interstitial H in amorphous In-Ga-Zn oxide (In:Ga:Zn = 2:2:1), mean over 8 sites with 2 In around the site | HSE06 (remark: a learned potential made the glass; probably too shallow; leaves out levels buried in the valence band) | filled Kohn-Sham level of H relative to the conduction band minimum, charge -1: -2.09 eV
H_i in a melt-quenched a-InGaZnO4 model, dT/dt = -3 K/ps during the quench, averaged over sites | HSE06 (relaxed in HSE06) (remark: a learned potential made the glass; probably too shallow; leaves out levels buried in the valence band, so may be too shallow) | filled Kohn-Sham level of H relative to the conduction band minimum, charge -1: -1.99 eV
interstitial H in amorphous In-Ga-Zn-O with an In:Ga:Zn atomic ratio of 1:4:1, averaged over sites | DD-PBE0 (remark: a learned potential made the glass; leaves out levels buried in the valence band, so may be too shallow) | filled Kohn-Sham level of H relative to the conduction band minimum, charge -1: -3.55 eV
amorphous indium zinc oxide (In:Zn = 5:1 in atomic ratio) with interstitial hydrogen, averaged over sites | DD-PBE0 (remark: a learned potential made the glass; leaves out levels buried in the valence band, so may be too shallow) | filled Kohn-Sham level of H relative to the conduction band minimum, charge -1: -2.11 eV
interstitial H in amorphous In-Ga-Zn oxide (In:Ga:Zn = 1:1:2), mean over sites | HISS (remark: a learned potential made the glass; leaves out levels buried in the valence band, so may be too shallow) | filled Kohn-Sham level of H relative to the conduction band minimum, charge -1: -2.80 eV
amorphous indium gallium oxide (In:Ga = 2:1 in atomic ratio) with interstitial hydrogen, site with 1 In neighbours, averaged over 3 sites | HSE06 (remark: a learned potential made the glass; probably too shallow; leaves out levels buried in the valence band) | filled Kohn-Sham level of H relative to the conduction band minimum, charge -1: -1.78 eV
interstitial H in amorphous In-Ga-Zn-O with an In:Ga:Zn atomic ratio of 1:3:6, site with 2 Zn neighbours, averaged over 13 sites | HSE06 (remark: a learned potential made the glass; probably too shallow; leaves out levels buried in the valence band) | filled Kohn-Sham level of H relative to the conduction band minimum, charge -1: -2.17 eV
interstitial H in amorphous In-Ga-Zn-O with an In:Ga:Zn atomic ratio of 4:2:3, averaged over sites | HSE06 (remark: a learned potential made the glass; probably too shallow; leaves out levels buried in the valence band, so may be too shallow) | filled Kohn-Sham level of H relative to the conduction band minimum, charge -1: -1.80 eV
interstitial H in amorphous In-Ga oxide (In:Ga = 3:1), mean over sites | DD-PBE0 (remark: a learned potential made the glass; leaves out levels buried in the valence band, so may be too shallow; some of its traps are shallow in r2SCAN, and may ionise in a larger cell) | filled Kohn-Sham level of H relative to the conduction band minimum, charge -1: -2.41 eV